Computed values

Calculations on Ag2ZnAl (space group Pmm2) with DFT-r2SCAN yield an energy width ΔE of the hyperbolic window of 0.00 eV and an average imaginary part of the interband relative permittivity (800–2500 nm) of 38. With DFT-r2SCAN, we obtain for LaMgPt2Ga2 (space group P-3m1) an energy width ΔE of the hyperbolic window of 0.00 eV and an average imaginary part of the interband relative permittivity (800–2500 nm) of 27. With DFT-r2SCAN, we obtain for Sc4InSiC2 (space group P-6m2) an energy width ΔE of the hyperbolic window of 0.52 eV and an average imaginary part of the interband relative permittivity (800–2500 nm) of 15. Calculations on LiAcPd2Ge2 (space group P-3m1) with DFT-r2SCAN yield an energy width ΔE of the hyperbolic window of 0.00 eV and an average imaginary part of the interband relative permittivity (800–2500 nm) of 25. Calculations on HfRh5Si (space group P4/mmm) with DFT-r2SCAN yield an energy width ΔE of the hyperbolic window of 0.00 eV and an average imaginary part of the interband relative permittivity (800–2500 nm) of 46. Calculations on Sr3Au8 (space group Immm) with DFT-r2SCAN yield an energy width ΔE of the hyperbolic window of 0.00 eV and an average imaginary part of the interband relative permittivity (800–2500 nm) of 30. With DFT-r2SCAN, we obtain for LaSc3Au2 (space group Pmc2_1) an energy width ΔE of the hyperbolic window of 0.00 eV and an average imaginary part of the interband relative permittivity (800–2500 nm) of 35. Calculations on WMoRhPt (space group Pmmm) with DFT-r2SCAN yield an energy width ΔE of the hyperbolic window of 0.00 eV and an average imaginary part of the interband relative permittivity (800–2500 nm) of 39. Calculations on Fe (space group Cmcm) with DFT-r2SCAN yield an energy width ΔE of the hyperbolic window of 0.00 eV and an average imaginary part of the interband relative permittivity (800–2500 nm) of 14. With DFT-r2SCAN, we obtain for CrNiRh2 (space group P4/mmm) an energy width ΔE of the hyperbolic window of 0.00 eV and an average imaginary part of the interband relative permittivity (800–2500 nm) of 44. Calculations on SrRh2Si2 (space group Fddd) with DFT-r2SCAN yield an energy width ΔE of the hyperbolic window of 0.00 eV and an average imaginary part of the interband relative permittivity (800–2500 nm) of 29. Calculations on V3W2Mo3 (space group Immm) with DFT-r2SCAN yield an energy width ΔE of the hyperbolic window of 0.00 eV and an average imaginary part of the interband relative permittivity (800–2500 nm) of 48. Calculations on MgCoSi (space group P4/nmm) with DFT-r2SCAN yield an energy width ΔE of the hyperbolic window of 0.00 eV and an average imaginary part of the interband relative permittivity (800–2500 nm) of 22. Calculations on La2Pd3ZnSn4 (space group P-4m2) with DFT-r2SCAN yield an energy width ΔE of the hyperbolic window of 0.00 eV and an average imaginary part of the interband relative permittivity (800–2500 nm) of 24. With DFT-r2SCAN, we obtain for CaZn17Al (space group R3m) an energy width ΔE of the hyperbolic window of 0.00 eV and an average imaginary part of the interband relative permittivity (800–2500 nm) of 81. Calculations on Mg4NbRh5 (space group P4/mmm) with DFT-r2SCAN yield an energy width ΔE of the hyperbolic window of 0.00 eV and an average imaginary part of the interband relative permittivity (800–2500 nm) of 41. Calculations on Au3In2Ga2 (space group C2/m) with DFT-r2SCAN yield an energy width ΔE of the hyperbolic window of 0.00 eV and an average imaginary part of the interband relative permittivity (800–2500 nm) of 54. With DFT-r2SCAN, we obtain for PdCu2Ga3 (space group Pmc2_1) an energy width ΔE of the hyperbolic window of 0.00 eV and an average imaginary part of the interband relative permittivity (800–2500 nm) of 46. With DFT-r2SCAN, we obtain for Ca2PdZn3Ga4 (space group P-4m2) an energy width ΔE of the hyperbolic window of 0.00 eV and an average imaginary part of the interband relative permittivity (800–2500 nm) of 31. With DFT-r2SCAN, we obtain for Sr3Pd7Cu2 (space group R-3m) an energy width ΔE of the hyperbolic window of 0.00 eV and an average imaginary part of the interband relative permittivity (800–2500 nm) of 29. With DFT-r2SCAN, we obtain for La2Ag3ZnIn4 (space group P-4m2) an energy width ΔE of the hyperbolic window of 0.00 eV and an average imaginary part of the interband relative permittivity (800–2500 nm) of 29. With DFT-r2SCAN, we obtain for In6Ga (space group C2/m) an energy width ΔE of the hyperbolic window of 0.00 eV and an average imaginary part of the interband relative permittivity (800–2500 nm) of 42. Calculations on Au5In2Ga (space group P1) with DFT-r2SCAN yield an energy width ΔE of the hyperbolic window of 0.00 eV and an average imaginary part of the interband relative permittivity (800–2500 nm) of 64. Calculations on LaZn (space group Cmcm) with DFT-r2SCAN yield an energy width ΔE of the hyperbolic window of 0.00 eV and an average imaginary part of the interband relative permittivity (800–2500 nm) of 43. Calculations on Sr2PdGa4Ge3 (space group P-4m2) with DFT-r2SCAN yield an energy width ΔE of the hyperbolic window of 0.00 eV and an average imaginary part of the interband relative permittivity (800–2500 nm) of 35. With DFT-r2SCAN, we obtain for HfAuZn3 (space group Pnma) an energy width ΔE of the hyperbolic window of 0.00 eV and an average imaginary part of the interband relative permittivity (800–2500 nm) of 44. With DFT-r2SCAN, we obtain for MnFe2 (space group I4/mmm) an energy width ΔE of the hyperbolic window of 0.00 eV and an average imaginary part of the interband relative permittivity (800–2500 nm) of 56. Calculations on Sr2Au2Bi (space group P4/mbm) with r2SCAN+rVV10 yield an energy width ΔE of the hyperbolic window of 0.00 eV and an average imaginary part of the interband relative permittivity (800–2500 nm) of 12. With r2SCAN+rVV10, we obtain for Y4Bi2AsTe (space group P2/m) an energy width ΔE of the hyperbolic window of 0.00 eV and an average imaginary part of the interband relative permittivity (800–2500 nm) of 3.8. With r2SCAN+rVV10, we obtain for Y6GeBi2Te3 (space group C2/m) an energy width ΔE of the hyperbolic window of 0.00 eV and an average imaginary part of the interband relative permittivity (800–2500 nm) of 3.4. Calculations on ErAu3 (space group Pmmn) with DFT-r2SCAN yield an energy width ΔE of the hyperbolic window of 0.00 eV and an average imaginary part of the interband relative permittivity (800–2500 nm) of 42. Calculations on LaYSe2 (space group R-3m) with r2SCAN+rVV10 yield an energy width ΔE of the hyperbolic window of 0.00 eV and an average imaginary part of the interband relative permittivity (800–2500 nm) of 4.9.